Computed values

r²SCAN+rVV10//PBE0-D3(BJ) predicts that the gas-phase reaction Hdmap → CH3CHCHN(CH3)CH3 + H2O (Hdmap: 1-dimethylamino-2-propanol) (remark: not checked against measurements) has a ΔH_298K of reaction of 42.2 kJ mol⁻¹.
ωB97M(2)//PBE0-D3(BJ) gives the gas-phase reaction Cu(hfac)2 + HF → CuF(hfac) + Hhfac (hfac: hexafluoroacetylacetonato) (remark: not checked against measurements) a ΔH_298K for the reaction of 108.2 kJ mol⁻¹.
r²SCAN-D4//PBE0-D3(BJ) gives the gas-phase reaction cyclo[CH(SiCl3)CHCHCHCH] → cyclo[C(SiCl3)CHCHCHCH] + H (remark: not checked against measurements) a ΔH_298K of reaction of 327.5 kJ mol⁻¹.
PBE0-D3(BJ)//ωB97X-D3(BJ) predicts that the gas-phase addition MoO2Cl2 + BH3 → MoH(O)(BH2O)Cl2 (remark: not checked against measurements) has a 298 K reaction enthalpy of -87.1 kJ mol⁻¹.
CCSD(T)//ωB97X-D3(BJ) predicts that the gas-phase oxidative addition Rh(EtCp) + H2 → RhH2(EtCp) (remark: the same calculation in ωB97M-V missed its lab check on transition metals' reaction enthalpies) has a 298 K reaction enthalpy of -142.1 kJ mol⁻¹.
ωB97M(2)//PBE0-D3(BJ) predicts that the gas-phase reaction Sb(OEt)3 → SbH(OEt)2 + MeCHO (remark: not checked against measurements) has a ΔH_298K for the reaction of 121.0 kJ mol⁻¹.
PBE0-D3(BJ) gives the gas-phase reaction Sn(NEt2)4 + NH3 → Sn(NH2)(NEt2)3 + HNEt2 (remark: not checked against measurements) a ΔH_298K for the reaction of -4.9 kJ mol⁻¹ and a ΔS_rxn at 298 K and 1 bar of 54 J/(mol K).
ωB97M(2)//PBE0-D3(BJ) gives the gas-phase reaction Ir(MeCp)(chd) → Ir(cyclo[CH2CHCHCHCHCH])(MeCp) + H (chd: 1,3-cyclohexadiene) (remark: not checked against measurements) a ΔH_298K of reaction of 378.4 kJ mol⁻¹.
RPBE//PBE0-D3(BJ) gives the gas-phase reaction Hacac → CH3C(OH)CHCO + CH3 (Hacac: acetylacetone (enol)) a ΔH_298K of reaction of 333.6 kJ mol⁻¹.
r²SCAN-D4//ωB97X-D3(BJ) predicts that MoCl4 + SiH2Cl2 → Mo(SiHCl2)Cl3 + HCl (silylation, gas phase) (remark: not checked against measurements) has a 298 K reaction enthalpy of 80.6 kJ mol⁻¹.
CCSD(T)//ωB97X-D3(BJ) predicts that the gas-phase ligand exchange NiCl2 + AlH3 → NiHCl + AlH2Cl (remark: not checked against measurements; a large T1 diagnostic) has a 298 K reaction enthalpy of -15.8 kJ mol⁻¹.
CCSD(T)//PBE0-D3(BJ) gives the gas-phase reaction O2 → 2 O (remark: not checked against measurements; the program warned about an electronic state) a ΔH_298K of reaction of 478.1 kJ mol⁻¹.
r²SCAN-D4//PBE0-D3(BJ) gives the gas-phase reaction Rh(iPr-amd)(CO)2 + H2 → RhH(CO)2 + HiPr-amd (iPr-amd: N,N'-diisopropylacetamidinato) (remark: not checked against measurements) a ΔH_298K for the reaction of 147.2 kJ mol⁻¹.
r²SCAN+rVV10//PBE0-D3(BJ) predicts that the gas-phase reaction Rh(EtCp)(chd) → Rh(cyclo[CH2CHCHCHCHCH])(EtCp) + H (chd: 1,3-cyclohexadiene) (remark: not checked against measurements) has a ΔH_298K of reaction of 329.5 kJ mol⁻¹.
r²SCAN-D4//ωB97X-D3(BJ) predicts that the gas-phase reaction Hf(CH3)2Cp2 + Si(O)(OSiH3)2 → Hf(OSi(OSiH3)2(cyclo[CHCHCHCHCH]))(CH3)2Cp (second reactant: a molecular model of a silanone, which is an Si=O; surface modeled: silica) (remark: not checked against measurements) has a 298 K reaction enthalpy of -235.9 kJ mol⁻¹.
ωB97M-V//PBE0-D3(BJ) predicts that the gas-phase reaction SnCl3(NMe2) → SnHCl3 + MeN=CH2 (remark: not checked against measurements) has a ΔH_298K for the reaction of 96.8 kJ mol⁻¹, a ΔG_r at 298 K and 1 bar of 49 kJ mol⁻¹, a ΔG_r at 500 K and 1 bar of 14 kJ mol⁻¹ and a ΔG_r at 700 K and 1 bar of -21 kJ mol⁻¹.
PW6B95-D3(BJ)//ωB97X-D3(BJ) gives MoF6 + SiHCl3 → Mo(SiCl3)F5 + HF (silylation, gas phase) (remark: not checked against measurements) a 298 K reaction enthalpy of 77.6 kJ mol⁻¹.
ωB97M(2)//PBE0-D3(BJ) predicts that the gas-phase reaction Al(CH2CHCH2)Cl2 → Al(CH2CHCH)Cl + HCl (remark: not checked against measurements) has a ΔH_298K of reaction of 236.6 kJ mol⁻¹.
PBE0-D3(BJ)//ωB97X-D3(BJ) predicts that the bimolecular oxidative-addition reaction between Co(CH2CHCH2)(CO)2(g) and SiH2Cl2(g) producing CoH(CH2CHCH2)(SiHCl2)(CO)2(g) (remark: the same calculation in ωB97M-V missed its lab check on transition metals' reaction enthalpies; a species has a lower, rearranged form; the bond is only partly broken in the product) has a 298 K reaction enthalpy of -51.1 kJ mol⁻¹.
PBE0-D3(BJ)//ωB97X-D3(BJ) predicts that the addition reaction Ta((CH3)3CN)(N(CH3)2)3(g) + CH3OH(g) → Ta((CH3)3CNH)(N(CH3)2)3(CH3O)(g) (remark: not checked against measurements) has a 298 K reaction enthalpy of -101.3 kJ mol⁻¹.
PW6B95-D3(BJ)//ωB97X-D3(BJ) predicts that the bimolecular oxidative-addition reaction between IrCl(CO)2(g) and Si2H6(g) producing Ir(SiH3)2Cl(CO)2(g) (remark: the same calculation in ωB97M-V missed its lab check on transition metals' reaction enthalpies) has a 298 K reaction enthalpy of -152.1 kJ mol⁻¹.
CCSD(T)//PBE0-D3(BJ) gives the gas-phase reaction Rh(EtCp)(cod) → RhH(cod) + cyclo[C(CHCH3)CHCHCHCH] (cod: 1,5-cyclooctadiene) (remark: not checked against measurements) a ΔH_298K of reaction of 332.7 kJ mol⁻¹.
CCSD(T)//ωB97X-D3(BJ) predicts that MoO2Cl2 + CO → MoOCl2 + CO2 (O transfer, gas phase) (remark: the same calculation in ωB97M-V missed its lab check on transition metals' reaction enthalpies) has a 298 K reaction enthalpy of 71.9 kJ mol⁻¹.
PW6B95-D3(BJ)//ωB97X-D3(BJ) predicts that the gas-phase ligand exchange via proton transfer TaCl5 + HN(CH3)2 → Ta(N(CH3)2)Cl4 + HCl (remark: the same calculation in ωB97M-V missed its lab check on transition metals' reaction enthalpies) has a 298 K reaction enthalpy of 7.0 kJ mol⁻¹.
CCSD(T)//PBE0-D3(BJ) gives the gas-phase reaction Al(CH3CH(CH2)CH3)2(EtCp) → Al(CH3CH(CH2)CH3)2 + EtCp (remark: not checked against measurements) a ΔH_298K of reaction of 335.5 kJ mol⁻¹.
PBE0-D3(BJ)//ωB97X-D3(BJ) gives the gas-phase reaction HfI4 + Si(OCH3)(OSiH3)3 → Hf(CH3O)I3 + SiI(OSiH3)3 (second reactant: a molecular model of a methoxy group; surface modeled: silica) (remark: not checked against measurements) a 298 K reaction enthalpy of 13.2 kJ mol⁻¹.
RPBE//PBE0-D3(BJ) predicts that the gas-phase reaction CH2ICHO → CH2CO + HI (remark: not checked against measurements) has a ΔH_298K of reaction of 30.9 kJ mol⁻¹.
r²SCAN-D4//PBE0-D3(BJ) predicts that the gas-phase reaction SiBr2(CH3)2 → C2H6 + SiBr2 (remark: not checked against measurements) has a ΔH_298K of reaction of 217.9 kJ mol⁻¹.
r²SCAN-D4//ωB97X-D3(BJ) predicts that the gas-phase reaction H2O + cyclo[NHSiH2NHSiH2] → NH2SiH2NHSiH2OH (second reactant: a molecular model of a silazane ring of two Si; surface modeled: silicon nitride) (remark: not checked against measurements; a structure keeps a stray imaginary mode) has a 298 K reaction enthalpy of -139.0 kJ mol⁻¹.
PBE0-D3(BJ)//ωB97X-D3(BJ) gives the gas-phase protolysis Mo(CH2CHCH2)Cp(CO)2 + CH3OH → Mo(CH2CHCH2)(CH3O)(CO)2 + CpH (remark: the same calculation in ωB97M-V missed its lab check on transition metals' reaction enthalpies) a 298 K reaction enthalpy of 144.8 kJ mol⁻¹.
RPBE//PBE0-D3(BJ) predicts that the gas-phase reaction Al(CH2CHCH2)(C2H5)2 → Al(CH2CHCH2)(C2H5) + C2H5 (remark: not checked against measurements) has a ΔH_298K of reaction of 250.3 kJ mol⁻¹.
PW6B95-D3(BJ)//ωB97X-D3(BJ) gives the gas-phase reaction Si(CH3)3(NHSi(CH3)3) + Si(OH)(OSiH3)3 → Si(CH3)3(OSi(OSiH3)3) + Si(CH3)3(NH2) (second reactant: a molecular model of a lone silanol; surface modeled: silica) (remark: not checked against measurements) a 298 K reaction enthalpy of -62.3 kJ mol⁻¹.